Simulation summary

Crystal & Space group & Case & Theory & Optical dielectric constant (AMSET input) \\
\hline
gallium telluride Ga$_2$Te$_5$ & No. 14 & - & perturbation theory (r²SCAN) & 13.6 \\
strontium lead selenide SrPb$_3$Se$_4$ & No. 221 & temperature: 900, bands: hse06, carriers: electrons, doping: 19 & perturbation theory (r²SCAN) & 13.5 \\
PbBi2Te4 & R-3m & temperature: 600, bands: hse06, carriers: holes, doping: 19 & perturbation theory (r²SCAN) & 20.3 \\
barium yttrium magnesium antimonide Ba$_2$YMgSb$_3$ & No. 194 & temperature: 600, bands: hse06, carriers: electrons, doping: 19 & perturbation theory (r²SCAN) & 11.8 \\
tin selenide SnSe$_2$ & No. 227 & temperature: 900, bands: hse06, carriers: holes, doping: 19 & perturbation theory (r²SCAN) & 8.2 \\
Sb$_2$Se$_2$S & No. 62 & temperature: 900, bands: hse06, carriers: electrons, doping: 19 & perturbation theory (r²SCAN) & 12.6 \\
tellurobismuthite (Bi$_2$Te$_3$) & - & temperature: 300, bands: hse06, carriers: electrons, doping: 19 & perturbation theory (r²SCAN) & 24.0 \\
Ag$_2$ZnSiTe$_4$ & No. 82 & temperature: 600, bands: hse06, carriers: electrons, doping: 19 & perturbation theory (r²SCAN) & 9.2 \\
Te$_3$S & No. 152 & temperature: 600, bands: hse06, carriers: electrons, doping: 19 & perturbation theory (r²SCAN) & 17.4 \\
ordered CdSn$_{0.5}$Ge$_{0.5}$O$_3$ & No. 146 & temperature: 300, bands: hse06, carriers: electrons, doping: 19 & perturbation theory (r²SCAN) & 4.3 \\
sulvanite Cu$_3$NbTe$_4$ & - & temperature: 600, bands: hse06, carriers: electrons, doping: 19 & perturbation theory (r²SCAN) & 8.9 \\
Cu$_2$SiTe$_3$ & No. 36 & temperature: 900, bands: hse06, carriers: holes, doping: 19 & perturbation theory (r²SCAN) & 12.6 \\